DFT results

Within DFT (r2SCAN), a neutral N vacancy defect in Ga2 N1 Ti6 (P-3m1, no. 164) (N-rich conditions) is found to have a defect formation energy of 4.5 eV.
A neutral N vacancy defect in Al2 N1 Nb3 (P4132, no. 213) (N-rich conditions) was studied in DFT (r2SCAN), where its defect formation energy equals 3.4 eV.
Within DFT (r2SCAN), a neutral In vacancy defect in In2 Ir3 Zr2 (R-3m, no. 166) (In-rich conditions) is found to have a defect formation energy of 1.9 eV.
A neutral O vacancy in Sc3BO6 (Cmc21) (O-rich) was studied in DFT (r2SCAN), where its defect formation energy equals 6.4 eV.